{"compound": "Ga2SeI4", "space_group": "I4/mmm", "method": "PET-OMAD-S (machine-learned potential)", "bulk modulus [GPa]": 18}
{"compound": "MgCdZnO3", "space_group": "R3m", "method": "DFT (PBEsol)", "bulk modulus [GPa]": 118}
{"compound": "TaNb3Ga4", "space_group": "Cm", "method": "DFT (PBEsol)", "bulk modulus [GPa]": 174}
{"compound": "GaAl2PN2", "space_group": "P3m1", "method": "PET-OMAD-S (machine-learned potential)", "bulk modulus [GPa]": 138}
{"compound": "Hf2ZrTi3Al6", "space_group": "C2/m", "method": "PET-OMat-S (machine-learned potential)", "bulk modulus [GPa]": 106}
{"compound": "Rb2LiTlI4", "space_group": "P2/m", "method": "DFT (PBEsol)", "bulk modulus [GPa]": 15}
{"compound": "In8SnPb", "space_group": "C2/m", "method": "DFT (PBEsol)", "bulk modulus [GPa]": 45}
{"compound": "MgZnGa", "space_group": "F-43m", "method": "PET-OMAD-S (machine-learned potential)", "bulk modulus [GPa]": 57}
{"compound": "NaAgF6", "space_group": "R-3", "method": "DFT (PBEsol)", "bulk modulus [GPa]": 11}
{"compound": "CsK3Ag2As2", "space_group": "Pm", "method": "DFT (PBEsol)", "bulk modulus [GPa]": 21}
{"compound": "SrRuIrS6", "space_group": "P312", "method": "SevenNet-l3i5 (machine-learned potential)", "bulk modulus [GPa]": 95}
{"compound": "WCuAl2", "space_group": "I4/mmm", "method": "hybrid DFT (HSE06)", "bulk modulus [GPa]": 165}
{"compound": "CdP2", "space_group": "I4122", "method": "DFT (PBEsol)", "bulk modulus [GPa]": 54}
{"compound": "PtPdSi", "space_group": "F-43m", "method": "DFT (PBEsol)", "bulk modulus [GPa]": 209}
{"compound": "Si3CO8", "space_group": "P1", "method": "DFT (PBEsol)", "bulk modulus [GPa]": 58}
{"compound": "Al2GaAs3", "space_group": "R3", "method": "DFT (PBEsol)", "bulk modulus [GPa]": 71}
{"compound": "MgZn3Ge2O8", "space_group": "R-3m", "method": "rigid-ion Morse (force field)", "bulk modulus [GPa]": 180}
{"compound": "TiTa2Mn", "space_group": "P4/mmm", "method": "hybrid DFT (HSE06)", "bulk modulus [GPa]": 195}
{"compound": "Rb5NaS2Te", "space_group": "P4/mmm", "method": "DFT (PBEsol)", "bulk modulus [GPa]": 13}
{"compound": "BAl3P2As2", "space_group": "Pmm2", "method": "GFN1-xTB (tight binding)", "bulk modulus [GPa]": 83}
{"compound": "ZrAuCu", "space_group": "I4mm", "method": "DFT (PBEsol)", "bulk modulus [GPa]": 155}
{"compound": "Na2RaSiS4", "space_group": "I-42m", "method": "DFT (PBEsol)", "bulk modulus [GPa]": 36}
{"compound": "Mg5HgO6", "space_group": "P-6m2", "method": "SevenNet-0 (machine-learned potential)", "bulk modulus [GPa]": 116}
{"compound": "LaSiAl3", "space_group": "I4mm", "method": "hybrid DFT (HSE06)", "bulk modulus [GPa]": 80}
{"compound": "Ga2AlBSb4", "space_group": "P-42m", "method": "PET-OMAD-S (machine-learned potential)", "bulk modulus [GPa]": 58}
{"compound": "Mg4HgO5", "space_group": "I4/m", "method": "DFT-LDA", "bulk modulus [GPa]": 160}
{"compound": "Ru5Cu3", "space_group": "P-6m2", "method": "PET-OMAD-S (machine-learned potential)", "bulk modulus [GPa]": 232}
{"compound": "SrScAg5", "space_group": "I-4m2", "method": "DFT (PBEsol)", "bulk modulus [GPa]": 75}
{"compound": "MgCdSnSe2S", "space_group": "Cm", "method": "DFT (PBEsol)", "bulk modulus [GPa]": 66}
{"compound": "MgCd4SeTe4", "space_group": "Imm2", "method": "DFT (PBEsol)", "bulk modulus [GPa]": 42}
{"compound": "AgCuZnSiS4", "space_group": "I-4", "method": "HSE03+SOC", "bulk modulus [GPa]": 72}
{"compound": "Zr3Pd4Sb4", "space_group": "I-42m", "method": "PET-OMAD-S (machine-learned potential)", "bulk modulus [GPa]": 104}